Computed values

The (100) surface of BaCuBiAs (space group P4/nmm) (8.7 Å film) was studied in DFT (PBEsol), where its specific surface energy equals 0.52 J m⁻².
The (100) surface of RaPo3 (space group P4/mbm, No. 127) (t_film = 16.5 Å) was studied in DFT (PBEsol), where its specific surface energy equals 0.29 J m⁻².
Within DFT (PBEsol), the (100) surface of UBC (space group Cmcm) (7.2 Å film) is found to have a specific surface energy of 2.98 J m⁻².
Within r2SCAN meta-GGA, the (100) surface of Pt2NiCu3 (space group C2/m, No. 12) (t_film = 7.8 Å) is found to have a specific surface energy of 2.09 J m⁻².
Within PET-OMAD-S (machine-learned potential), the (001) surface of rock-salt TaC (space group Fm-3m, No. 225) (t_film = 6.7 Å) is found to have a specific surface energy of 1.66 J m⁻². Experiment gives TaC (phase not stated) a mean surface energy of 1.29 J/m² (1373 K).
The (100) surface of K2NaScF6 (space group I4/m, No. 87) (t_film = 8.9 Å) was studied in PET-OMat-S (machine-learned potential), where its specific surface energy equals 0.53 J m⁻².
The (001) surface of Ti2TaNbO8 (space group Immm, No. 71) (t_film = 10.1 Å) was studied in DFT (PBEsol), where its specific surface energy equals 0.61 J m⁻².
The (0001) surface of Ba3MnN3 (space group P63/m) (13.6 Å film) was studied in r2SCAN meta-GGA, where its specific surface energy equals 0.49 J m⁻².
The (11-20) surface of MgYCuP2 (space group P3m1, No. 156) (t_film = 12.0 Å) was studied in HSE06 hybrid DFT, where its specific surface energy equals 1.10 J m⁻².
Within DFT (PBEsol), the (110) surface of NbPt4Pd2 (space group C2/m, No. 12) (t_film = 10.7 Å) is found to have a specific surface energy of 2.28 J m⁻².
Within HSE06 hybrid DFT, the (110) surface of TiO2-II (space group Pbcn, No. 60) (t_film = 3.5 Å) is found to have a specific surface energy of 0.66 J m⁻². Measurements on TiO2 (rutile, P42/mnm) find a mean surface energy of 2.2 J/m² (anhydrous surface).
Within PET-OMat-S (machine-learned potential), the (110) surface of TaNbMoMn (space group P4mm, No. 99) (t_film = 8.8 Å) is found to have a specific surface energy of 2.49 J m⁻².
The (100) surface of Ta6Nb (space group C2/m, No. 12) (t_film = 15.4 Å) was studied in HSE03 (remark: doubtful: it includes the strain energy of another functional's geometry), where its specific surface energy equals 2.70 J m⁻².
The (10-10) surface of Cd2ZnS3 (space group P6_3mc, No. 186) (t_film = 3.5 Å) was studied in r2SCAN meta-GGA, where its specific surface energy equals 0.33 J m⁻².
The (10-10) surface of Hf2ZrMo3N6 (space group P-62m, No. 189) (t_film = 4.4 Å) was studied in r2SCAN meta-GGA, where its specific surface energy equals 2.53 J m⁻².
The (111) surface of PuRh3 (space group Pm-3m, No. 221) (t_film = 9.1 Å) was studied in HSE06 hybrid DFT (remark: doubtful: it includes the strain energy of another functional's geometry), where its specific surface energy equals 1.28 J m⁻².
Within r²SCAN+SOC, the (100) surface of BaAuSn3 (space group I4mm, No. 107) (t_film = 10.0 Å) (remark: doubtful: it includes the strain energy of another functional's geometry) is found to have a specific surface energy of 0.48 J m⁻².
The (0001) surface of Pd3Te2 (space group R32, No. 155) (t_film = 5.3 Å) was studied in HSE06 hybrid DFT (remark: doubtful: it includes the strain energy of another functional's geometry), where its specific surface energy equals 0.91 J m⁻².
Within DFT (PBEsol), the (101) surface of Tl2SeCl2Br4 (space group I4/m, No. 87) (t_film = 5.8 Å) is found to have a specific surface energy of 0.04 J m⁻².
The (010) surface of YCuSTe (space group P2_1/c, No. 14) (t_film = 11.0 Å) was studied in HSE06 hybrid DFT, where its specific surface energy equals 0.78 J m⁻².
The (100) surface of Y2ScIn2 (space group P4/mbm) (3.9 Å film) was studied in HSE06 hybrid DFT (remark: doubtful: it includes the strain energy of another functional's geometry), where its specific surface energy equals 1.38 J m⁻².
The (101) surface of Ta5RhPt4 (space group P4/mmm, No. 123) (t_film = 8.3 Å) was studied in HSE06 hybrid DFT (remark: doubtful: it includes the strain energy of another functional's geometry), where its specific surface energy equals 2.95 J m⁻².
The (100) surface of Ca2Ir2Al3 (space group C2/m, No. 12) (t_film = 9.4 Å) was studied in r2SCAN meta-GGA, where its specific surface energy equals 1.40 J m⁻².
Within PET-OMAD-S (machine-learned potential), the (10-10) surface of CsNa2Bi (space group P-3m1, No. 164) (t_film = 9.7 Å) is found to have a specific surface energy of 0.27 J m⁻².